Computed values

| crystal | symmetry | case | functional | result |
|---|---|---|---|---|
| IrAg7 | Fm-3m | +1.5% biaxial strain in the (001) plane | WC | near-Fermi-level density of states (DOS, window half-width ≈ 0.2 eV) 0.412 states/eV per atom |
| KSrBi | F4̄3m, No. 216 | - | DFT-LDA | softest optical mode frequency at q = 0 (negative if unstable) 97.31 cm⁻¹ |
| orthorhombic Ba₂In₂O₅ | - | ε_biax = +2% in the (001) plane | DFT (r2SCAN) | strain-induced change in total energy 7.697 meV atom⁻¹; direction-averaged in-plane stress σ_ip (positive for tension) 3.521 GPa |
| Ca₆S₅Se | C2/m, No. 12 | - | r²SCAN+D3(BJ)-ATM | calculated E_gap 2.69 eV |